[ωB97X-D3(BJ)] gaseous MoF5(NiPr2), name: (diisopropylamido)pentafluoromolybdenum: shortest Mo-F distance (center to ligand) = 1.842 Å, longest Mo-F distance (center to ligand) = 1.868 Å, Mo-N distance = 1.890 Å, smallest F-Mo-F angle = 86 degrees, largest F-Mo-F angle = 176 degrees, smallest F-Mo-N angle = 88 degrees